First-principles data

r2SCAN ΔSCF on r2SCAN+rVV10 geometries predicts that a surface Ag atom (bonded to 9 Ag, and to Al of the adsorbate; level with the adsorbate-free surface's top heavy atom; one of 3 alike) beside the adsorbed product of the step AlMe3 → AlMe2* + Me* on bare (111)-oriented silver surface (surface coverage 0.87 nm⁻²) (remark: its lab check passed, but had no case like this; the product may have lower forms) has a core-level Ag 3d5/2 binding energy (from the Fermi level, calibrated to one measured line) of 368.35 eV, a core-level Ag 3d5/2 binding-energy shift (relative to the substrate's own line) of 0.03 eV, an initial-state part of the Ag 3d5/2 shift (relative to the substrate's own line) of 0.02 eV and a final-state (screening) part of the Ag 3d5/2 shift (relative to the substrate's own line) of 0.01 eV.